CaYPd₄Ge₂ (P6̄m2) by r²SCAN -> number of 4d electrons per yttrium atom in filled states 1.9, barycentre of the filled part of the Y 4d band referenced to the Fermi energy -2.78 eV, number of 4d electrons per palladium atom in filled states 9.3, barycentre of the filled part of the Pd 4d band referenced to the Fermi energy -3.38 eV, number of 4s electrons per germanium atom in filled states 1.5, barycentre of the filled part of the Ge 4s band referenced to the Fermi energy -8.96 eV